Simulation summary

## Mg3Ga3Al (011) (#44)
DFT-r2SCAN results
surface energy γ: 0.82 J m⁻²

## KAg2NbSe4 (#40)
r2SCAN+rVV10 results
calculated density: 4.75 g/cm³
energy relative to competing phases: 21 meV atom⁻¹
cohesive energy: 3.84 eV per atom

## Tb3Pt4Ga7 (#12)
DFT-r2SCAN results
atomic volume: 18.2 Å³ per atom

## MgV5O12 (P1)
r2SCAN+U results
theoretical minimum direct energy gap: 0.65 eV

## ZrRhCu2 (001) (#59)
r2SCAN+rVV10 results
surface energy γ: 2.08 J m⁻²

## In3GaP4 (P-43m)
r2SCAN+rVV10 results
E_f: -0.38 eV per atom

## Na2CuFeO4 (P2/m)
Boltzmann equation in r2SCAN+U results
remark: without scattering by spins
κ_lat anisotropy (most conductive over least conductive direction) at T = 300 K calculated with r2SCAN+U: 2.08
lowest directional κL at 300 K (r²SCAN+U): 7.80 W/(m K)
directionally averaged κL at 300 K (BTE, r2SCAN+U): 13.08 W/(m K)

## AgTiF6 (#2)
r2SCAN+U results
largest site-resolved magnetic moment: 0.62 μB
saturation magnetisation μ_0M_s: 0.00 T
magnetic energy difference ΔE = E_other − EFM (lowest-energy other order): -5 meV per magnetic atom